Calculated properties

crystal, symmetry, method, remark, formation enthalpy [eV/atom]
PdIn₂F₅, P4/mmm, WC, doubtful: it includes the strain energy of another functional's geometry, -1.39
ordered PbMg₀.₅Zn₀.₅S₂, Pmm2, PBEsol, -, -0.71
CaNi₂AlAs, I4̄m2, r2SCAN, -, -0.48
VMn2Si, P4/mmm, PBEsol, -, -0.53